{"formula": "triclinic C7H6N4Se", "sg": "No. 2", "xc": "r²SCAN+D3(BJ)", "formation enthalpy [eV per atom]": 0.11}